Simulation summary

formula	symmetry	system	theory	remark	result
Nb3 Ta1 Ti1	C2/m	-	PBEsol	-	bulk elastic modulus 172 GPa
Ca1 Ga5 Sc4(110) surface	P4/mmm	9.5 Å slab	PET-OMAD-S (machine-learned potential)	-	specific surface energy 1.08 J/m^2
TaNbInC	P-6m2	neutral Ta-on-In antisite (next to 6 In and 6 Ta), 32-atom cell, from the pure elements	HSE06	doubtful: it includes the strain energy of another functional's geometry	formation energy E_f 0.18 eV
Mo1 N4 Sc3(110) surface	P2/c	7.9 Å slab	PBEsol	-	specific surface energy 2.21 J/m^2
Pt2 Se5 Ta1 Te1	Cm	sulfur substituting for tellurium, 1 out of 6	r²SCAN+D3(BJ)	doubtful: the cells may differ in a second way, such as a distortion that only some of them made, so their differences needn't come from the stated change	substitution energy -1.08 eV
S8 Se1 Te1 Y8	P-1	-	LDA	-	DOS within ~0.4 eV of E_F 0.371 states/eV per atom
Ti2 W5	R-3m	-	HSE06	-	formation energy -0.03 eV/atom
WVS3Se	P3m1	-	vdW-DF	-	DOS within ~0.4 eV of E_F 0.248 states/eV per atom; spin polarisation of the electronic states near the Fermi level -35.39 %; maximum local spin moment 0.917 Bohr magnetons
Fr4 Ir1 O4	C2/m	neutral iridium monovacancy, supercell of 36 atoms	MS1	not the ground state; doubtful: the moment doesn't fit the electron count, so bands are partly filled on this k-mesh	computed widest DOS gap near the Fermi level E_F 0.320 eV; computed HOMO-LUMO gap 0.000 eV
Al3 In1 P3 Sb1(11-20) surface	R3m	6.1 Å slab	PBEsol	-	E_vac − E_VBM 5.15 eV
Au1 Cu8(101) surface	I4/mmm	9.9 Å slab	PBEsol	-	DOS within ~0.2 eV of E_F 0.330 states/eV per atom
Cd1 Se1 Te4 Zn4	R3m	-	PBEsol	-	bulk elastic modulus 50 GPa
Ag9 Cu1(110) surface	Pmmm	9.3 Å slab	HSE06	-	computed energy band gap 0.00 eV
Ti3Nb2	I4/mmm	(001) surface, 7.3 Å film	HSE06	-	computed energy band gap 0.00 eV
Ba3 O1 S2	P-3m1	-	GW (G₀W₀@r²SCAN)	-	computed widest DOS gap near the Fermi level E_F 3.427 eV; computed HOMO-LUMO gap 3.427 eV
Al1 Au1 Nb1(11-20) surface	P-6m2	13.1 Å slab	MS-B86bl	-	DOS within ~0.2 eV of E_F 0.572 states/eV per atom
Ir1 Pt1 Si1	F-43m	arsenic substituting for silicon, 1 out of 8	PBEsol	-	DOS within ~0.4 eV of E_F 0.295 states/eV per atom
La2Al2Pb3Ge	P3m1	-	r2SCAN	doubtful: it relaxed to a cell whose proportions differ from the given one's by over 8%	formation energy -0.33 eV/atom
Al1 Si2 Zr2	P-1	-	SOGGA	-	DOS within ~0.4 eV of E_F 0.446 states/eV per atom
Br1 H1 Hf1 Se1	R3m	-	MACE-MPA-0+D3(BJ) (machine-learned potential)	-	lowest optical phonon frequency at Γ (imaginary shown as negative) 117.7 cm⁻¹
Ge4 Hf2 Ti3(010) surface	P2₁/c	10.3 Å slab	optB88-vdW	-	computed energy band gap 0.00 eV
Sc4CoCu3	P4/mmm	Zn substituting for Cu (site 1 of 2), 1 in 12	r2SCAN	-	cell parameter a 3.215 Å; cell parameter along the c axis 12.95 Å; average distance from the impurity site to the 8 nearest atoms 2.822 Å; relative change in volume per atom 0.592 %
In3 N2 P1	Cmc2₁	lead substituting for indium (site 3 of 3), 1 out of 12	r2SCAN	-	DOS within ~0.4 eV of E_F 0.108 states/eV per atom
Au6 Sc1 Zr2	C2/m	-	HSE12s	-	DOS within ~0.2 eV of E_F 0.309 states/eV per atom